Simulation summary

a Ga vacancy with added H near the interface of amorphous SiO2 on β-Ga2O3(-201) (2.5 Å into the β-Ga2O3 from interface 1) was studied in DFT-HSE06 (remark: one site in one model; a metastable level; includes a wider rearrangement of the stack; this method missed its lab check), where its (0/-1) charge transition level above the VBM of β-Ga$_{2}$O$_{3}$ equals 2.62 eV.

An In atom (bonded to 6 O at 2.12 to 2.29 Å) in In$_{2}$O$_{3}$ in the amorphous phase (defect-free, quenched sample 6) was studied in HSE06 on r2SCAN geometries (remark: such values missed their lab check, which had only other elements; a learned potential made the glass; the sign means little, as η is near 1), where its ¹¹⁵In NMR quadrupolar coupling parameter C_Q equals 163 MHz.

Within DFT-r2SCAN, $\mathrm{V_{Si}}$–$\mathrm{C_{Si}}$ in 4H-silicon carbide (on the hexagonal site of Si and the quasi-cubic site of Si, net spin 2 μB at charge 0 and 3 μB at charge -1, in a metastable form at charge 0) (remark: may be a broken-symmetry spin state; the spin is unsure; this method missed its lab check) is found to have an ε(0/-1) − E$_{v}$ of 0.91 eV and an E$_{c}$ − ε(0/-1) of 1.70 eV.

Within HISS, Mg on Hf's site next to interstitial H in monoclinic HfO2 in P21/c (net spin 0 μB at charge +1 and 1 μB at charge 0) (remark: one charge is never the lowest (negative U); one vibration describes it poorly; the host also self-traps holes; such barriers missed their lab check, and real ones can be far lower) is found to have a classical h⁺ capture barrier (CCD curve crossing, q$_{initial}$ = 0) of 0.38 eV.